Computed values

When a B2 MnV(110) slab (6.0-Å-thick slab) is calculated with DFT-PBEsol (remark: doubtful), the surface energy γ is 3.49 J/m2. When a ReP$_3$(001) slab (Pnma, No. 62) (5.2-Å-thick slab) is calculated with PET-OMAD-S (machine-learned potential), the surface energy γ is 1.89 J/m2. We ran DFT-PBE on an ordered Mg$_{0.4}$Zn$_{0.6}$O(100) slab (C2/m, No. 12) (6.8-Å-thick slab) and found that its surface energy γ is 0.80 J/m2. When a rhombohedral Bi(11$\bar{2}$0) slab (13.8-Å-thick slab) is calculated with PET-OMAD-S (machine-learned potential), the surface energy γ is 0.38 J/m2. As measured, Bi (phase not stated) has a mean surface energy of 0.55 J/m² (523 K, approximate value). We ran DFT-PBEsol on a LiAlH$_4$(110) slab (P$\bar{4}$3m, No. 215) (11.3-Å-thick slab) and found that its surface energy γ is 0.16 J/m2. We ran PET-OMat-S (machine-learned potential) on the (100) surface of MnCoAs (Pmm2) (8.8 Å film) and found that its surface energy γ is 1.14 J/m2. We ran PET-OMAD-S (machine-learned potential) on a WC-type WN(11$\bar{2}$0) slab (8.6-Å-thick slab) and found that its surface energy γ is 1.88 J/m2. We ran DFT-PBEsol on an ordered RuGe$_{0.5}$Si$_{0.5}$(100) slab (P2$_1$, No. 4) (4.8-Å-thick slab) and found that its surface energy γ is 1.98 J/m2. When a matlockite-type SrFCl(100) slab (6.2-Å-thick slab) is calculated with DFT-PBE, the surface energy γ is 0.46 J/m2. We ran DFT-r2SCAN on a Li$_4$RhH$_4$(001) slab (I4/m, No. 87) (8.0-Å-thick slab) (remark: doubtful: it includes the strain energy of another functional's geometry) and found that its surface energy γ is 0.68 J/m2. We ran DFT-PBE on the (010) surface of Au3In2Sb (C2/m) (5.2 Å film) (remark: doubtful: it includes the strain energy of another functional's geometry) and found that its surface energy γ is 0.36 J/m2. We ran WC on a TiIrSi$_2$(001) slab (P2$_1$/m, No. 11) (6.0-Å-thick slab) (remark: doubtful: it includes the strain energy of another functional's geometry) and found that its surface energy γ is 2.13 J/m2.